At the r²SCAN level, Ru incorporated on the Al sublattice (Ru$_\text{Al}$) (site 1 of 4) in kyanite (Al$_2$SiO$_5$) (on 1 of 8 sublattice sites) shows a calculated gap between the highest occupied and lowest unoccupied levels of 0.854 eV. At the GGA-PBEsol level, a neutral vacant Mg site (Va$_\text{Mg}$) (site 3 of 3) in Mg$_5$Ni$_3$O$_8$ [No. 166] (32 atoms/cell) (remark: doubtful: two programs disagree under PBEsol) shows a calculated gap between the highest occupied and lowest unoccupied levels of 0.000 eV. At the HSE level, Si incorporated on the P sublattice (Si$_\text{P}$) (site 1 of 2) in BaCoP$_2$O$_7$ [No. 2] (on 1 of 12 sublattice sites) shows a calculated gap between the highest occupied and lowest unoccupied levels of 0.752 eV, a total magnetic moment per cell of 19 μB and a maximum local spin moment of 3.119 μB. At the r²SCAN level, Al incorporated on the Sn sublattice (Al$_\text{Sn}$) in stannite Ag$_2$ZnSnTe$_4$ (on 1 of 4 sublattice sites) shows a calculated gap between the highest occupied and lowest unoccupied levels of 0.000 eV. At the HSE level, Ru incorporated on the Zr sublattice (Ru$_\text{Zr}$) in c-zirconium(IV) nitride (on 1 of 12 sublattice sites) shows a calculated gap between the highest occupied and lowest unoccupied levels of 0.885 eV. According to r2SCANh, Ag incorporated on the Zn sublattice (Ag$_\text{Zn}$) (site 3 of 4) in BeZn$_4$S$_3$Te$_2$ [No. 160] (6.25% Ag doping) has a calculated gap between the highest occupied and lowest unoccupied levels of 0.000 eV. At the HSE level, a neutral vacant Si site (Va$_\text{Si}$) (site 4 of 4) in SnSi$_7$Ge$_8$ [No. 38] (32 atoms/cell) shows a calculated gap between the highest occupied and lowest unoccupied levels of 0.000 eV. At the HSE level, neutral H at an interstitial site (H$_\text{i}$) in SrCa$_2$PbTe$_4$ [No. 10] (32 atoms/cell) shows a calculated gap between the highest occupied and lowest unoccupied levels of 0.967 eV, a total magnetic moment per cell of 1 μB and a maximum local spin moment of 0.321 μB. According to DD-RSH-CAM, Re incorporated on the W sublattice (Re$_\text{W}$) in tetragonal barium tungstate (on 1 of 4 sublattice sites) has a calculated gap between the highest occupied and lowest unoccupied levels of 3.859 eV, a total magnetic moment per cell of 1 μB and a maximum local spin moment of 0.739 μB. At the DSH level, Co incorporated on the Si sublattice (Co$_\text{Si}$) in SiN$_2$ [No. 205] (on 1 of 16 sublattice sites) shows a calculated gap between the highest occupied and lowest unoccupied levels of 3.405 eV, a total magnetic moment per cell of 1 μB and a maximum local spin moment of 1.582 μB. According to WC, Br incorporated on the O sublattice (Br$_\text{O}$) in akimotoite (magnesium metasilicate) (16.7% Br doping) has a calculated gap between the highest occupied and lowest unoccupied levels of 0.283 eV. At the GGA-PBEsol level, Y substituting for Cd in chalcopyrite CdSnAs2 [I-42d] (1 in 8) shows a calculated gap between the highest occupied and lowest unoccupied levels of 0.000 eV. At the DSH level, a neutral vacant Br site (Va$_\text{Br}$) in HfBr$_2$I$_2$ [No. 13] (30 atoms/cell) shows a calculated gap between the highest occupied and lowest unoccupied levels of 2.269 eV, a total magnetic moment per cell of 1 μB and a maximum local spin moment of 0.287 μB. At the HSE level, P substituting for Se in PbSe2 [I4/mcm] (1 in 16) shows a calculated gap between the highest occupied and lowest unoccupied levels of 0.000 eV. At the r2SCAN+D3(BJ) level, neutral interstitial S (S$_\text{i}$) in Hf$_3$TiS$_4$Se$_4$ [No. 164] (36 atoms/cell) shows a calculated gap between the highest occupied and lowest unoccupied levels of 0.149 eV. At the TASK level, I substituting for S (site 7 of 8) in TiSn3S8 [P3m1] (1 in 24) shows a calculated gap between the highest occupied and lowest unoccupied levels of 0.000 eV. At the DD-RSH-CAM level, Si incorporated on the S sublattice (Si$_\text{S}$) in hexagonal gallium(II) sulfide (on 1 of 16 sublattice sites) shows a calculated gap between the highest occupied and lowest unoccupied levels of 1.135 eV. At the r²SCAN level, Cd substituting for Al (13-fold site) in Mn3Al9Si [P63/mmc] (1 in 18) (remark: doubtful: the moment doesn't fit the electron count, so bands are partly filled on this k-mesh) shows a calculated gap between the highest occupied and lowest unoccupied levels of 0.000 eV. According to optB88-vdW, B replacing Zn (site 2 of 3) in CdHg2Zn3S6 [#156] (substituted fraction x = 1/9) has a calculated gap between the highest occupied and lowest unoccupied levels of 0.000 eV. According to DD-r2SCANH, Bi substituting for Se (site 3 of 4) in In8Te3Se4S [P3m1] (1 in 12) has a calculated gap between the highest occupied and lowest unoccupied levels of 0.275 eV and a maximum local spin moment of 0.204 μB. According to GGA-PBEsol, a neutral Po vacancy (5-fold site) in CaLu2Po4 [P2/m] (28-atom cell) has a calculated gap between the highest occupied and lowest unoccupied levels of 0.118 eV. At the DFT-LDA level, a neutral vacant Cl site (Va$_\text{Cl}$) in a sheet of AsSeCl (36 atoms/cell) (remark: doubtful: the smearing may have much effect on the result) shows a calculated gap between the highest occupied and lowest unoccupied levels of 0.000 eV. According to HSE, a neutral vacant Cl site (Va$_\text{Cl}$) (next to 1 Yb) in Cs$_2$YbCl$_4$ [No. 139] (35 atoms/cell) (remark: 4f levels left out; 4f moments left out) has a calculated gap between the highest occupied and lowest unoccupied levels of 0.885 eV, a total magnetic moment per cell of 1 μB and a maximum local spin moment of 0.086 μB. According to GGA-PBEsol, a neutral vacant As site (Va$_\text{As}$) in In$_7$P$_2$As$_2$Sb$_3$ [No. 119] (28 atoms/cell) has a calculated gap between the highest occupied and lowest unoccupied levels of 0.000 eV.